First-principles data

At the r²SCAN+rVV10 level, a (40-1) slab of monoclinic C9H6CoN6O2 (C2/m, no. 12) (outermost layer N (out of C2H4N), subsurface 3 N (out of C2N3), 2 C (out of C2N3), H2N, N, 2 O, C, C2H4 (out of C2H4N) and 2 C) shows a sphere-integrated magnetisation of the outermost cobalt atoms of 2.45 μB.